Computed values

| Formula | Space group | Case | Method | Substitution energy [eV] |
|---|---|---|---|---|
| GaIn7As5Sb3 | Pm, monoclinic | Ge_As (site 4 of 5), sublattice concentration 1/10 | PET-MAD-S 1.6 (machine-learned potential) | 1.1 |